1. interstitial H near the Si4O5N2/Si(001) interface, 2.5 Å into Si from interface 2, 2 Si bonds at q = +1, 1 Si bonds at q = -1: HISS (remark: one site in one model; a metastable level in HSE06; its depth differs with its charge; the same calculation in HSE06 missed its lab check) trap energy ET − EV for the +1/0 transition, referenced to the Si valence band 1.03 eV, trap energy ET − EV for the 0/-1 transition, referenced to the Si valence band 0.95 eV
2. amorphous indium-gallium oxide (1:2 In:Ga), O atom (bonded to 3 Ga; 2.71 Å from the defect) at an O vacancy holding one H (charge -1; as H on metal; the missing O was bonded to 4 Ga; nearest metals Ga at 1.7 Å, Ga at 2.0 Å, Ga at 2.2 Å, Ga at 2.2 Å and Ga at 3.3 Å): r2SCAN (remark: such values missed their lab check; a learned potential made the glass; it may ionize in a larger cell; metals trap two of the electrons, and in HSE06 such forms are almost never as stable as charge +1) ¹⁷O quadrupolar coupling constant C_Q 6.55 MHz, ηQ 0.51
3. Ni at the Σ5 (310)[001] symmetric tilt grain boundary in fcc Rh, substituting for Rh 0.6 Å from the boundary plane, one solute atom per 0.91 nm²: r2SCAN (remark: this method missed its lab check) impurity segregation energy with respect to the substitutional position in bulk Rh (negative = attractive) -0.06 eV
4. ferroelectric orthorhombic HfO2, H_i–H_i center, charge state 0, C1 symmetry: HSE06 at r2SCAN's lattice d(H–H) at the defect 0.744 Å
5. Ru(0001) with a terrace F density of 1.0 per nm², etch step *RuO3 + *F → RuO3F(g) (the Ru is an adatom, and takes F from the terrace), cell area 1.01 nm²: r2SCAN+rVV10 (remark: not checked against measurements; a structure isn't fully relaxed; other bonds change too) energy barrier of the back reaction from the adsorbed products 0.17 eV
6. bare α-quartz SiO2(0001), closed by siloxane bridges, band of the antisymmetric C-H stretch of CH3 bonded to N (the 4th highest in wavenumber of 4 such; 4 modes per cell) at the reacting site after the step Hf(NEtMe)4 → Hf(NEtMe)3* + NEtMe*, 1.4 nm² cell: r2SCAN+rVV10 (remark: such values missed their lab check in r2SCAN+rVV10; the product may have lower forms) harmonic frequency ω of the band's lowest-frequency mode 2968 cm^-1, harmonic frequency ω of the band's highest-frequency mode 3010 cm^-1
7. gas-phase diatomic TeH dissociating to Te + H: r2SCAN-D4//ωB97X-D3(BJ) (remark: not checked against measurements) BDE at 0 K 2.75 eV
8. clean tungsten (110) surface, MoOCl4 adsorbed on a full inhibitor layer of butylphosphonic acid (bound by BuPO3H2 → PC4H10O3* + ½ H2; 5.4 per nm²), surface cell area 1.48 nm², p = 10 Pa: transition-state theory on r2SCAN+rVV10 (remark: not checked against measurements; each molecule is taken to wait as the bound ion; the adsorbed precursor is ionized, so this holds only at about one per cell; with estimated vibrations) log10 of the equilibrium fractional coverage of the molecular (non-dissociated) precursor state at 400 °C, ignoring its reactions 0.0
9. clean α-Al2O3(0001), reaction Al* + HfCl4(g) → [1 Hf in Al's place, with 1 Cl adsorbed]* + AlCl3(g) at a top Al atom (originally bonded to 3 O), cell area 1.37 nm²: rev-vdW-DF2//r2SCAN+rVV10 (remark: not checked against measurements) conversion-step reaction energy (negative = exothermic) -0.43 eV
10. gas-phase dissociative ionization e⁻ + Ga(OEt) → Ga⁺ + OEt + 2 e⁻: ωB97M-V//ωB97X-D3(BJ) (remark: not checked against measurements; a structure keeps a stray imaginary mode) reaction threshold energy from thermochemistry at 0 K 9.90 eV
11. 4H-SiC (No. 186), Fe_i, 4H polytype, charge 0, spin 1, about C3v symmetry, nucleus: Si with 4 C at 1.87 to 1.94 Å and 1 Fe at 2.33 Å, 2.33 Å from the atom with the most spin, mean of 3 alike: HSE06 (remark: the isotropic part lacks core polarization) ²⁹Si HFC Axx (principal value of smallest magnitude) -0.07 MHz, ²⁹Si A-tensor principal component of second-largest magnitude 1.53 MHz, largest-magnitude principal component of A(²⁹Si) -3.69 MHz
12. gas-phase negative ion formation via e⁻ + SiHFClI → SiFClI⁻ + H: ωB97M-V//ωB97X-D3(BJ) (remark: not checked against measurements) reaction threshold energy from thermochemistry at 0 K 0.78 eV